With r2SCAN, we obtain for Al0.75Sc0.25N (wurtzite), Ga content 8.33% of cation sites ((0001) epitaxial film, -1% biaxial strain, alloy modeled by one Al32Sc12Ga4N48 SQS) (remark: not checked against measurements) a cell parameter a of 3.195 angstrom and a c of 5.086 angstrom. Calculations on the reaction [CH3S]* + Ru(tmm)(CO)3 → [CH3S]Ru(tmm)(CO)2* + CO (Ru(tmm)(CO)3 = tricarbonyl(trimethylenemethane)ruthenium) at a full inhibitor layer of methanethiol (bound by MeSH → CH3S* + ½ H2; 6.3 per nm²), less one molecule per cell, on bare Ru(0001) (1.57 nm² cell) with r2SCAN+rVV10 (remark: not checked against measurements; a spectator ligand has slipped on or left its metal; from a constrained structure, not a true saddle) yield a transition-state energy relative to the separated reactants of -0.33 eV and an activation barrier from the adsorbed state of 0.29 eV. Calculations on a single gas-phase pair of neutral Ar and Mo atoms (lowest state found, E(AB) − E(A) − E(B)) with scalar-relativistic MP2 (remark: not checked against measurements) yield a pair interaction energy at an interatomic distance of 1.4 Å of 25.64 eV, a pair interaction energy at an interatomic distance of 1.5 Å of 17.54 eV, a pair interaction energy at an interatomic distance of 1.6 Å of 12.04 eV, a pair interaction energy at an interatomic distance of 1.8 Å of 6.080 eV, a pair interaction energy at an interatomic distance of 2 Å of 3.173 eV and a pair interaction energy at an interatomic distance of 2.2 Å of 1.574 eV. With HSE06 on r2SCAN geometries, we obtain for vacancy-mediated migration of Si in W2C (ditungsten carbide) (P-31m, #162) (substituting for W, as a complex with a vacant W site) (remark: not checked against measurements; a hybrid on so coarse a k-mesh is unreliable in a metal; activation energies built on it missed their lab check) a migration barrier E_m (∥ [001]) of 2.91 eV.